Calculated properties

Q: What does r2SCAN0 give for rhombohedral LaAlO3 (R-3c)?
A: The net magnetic moment is 0.00 μB/atom.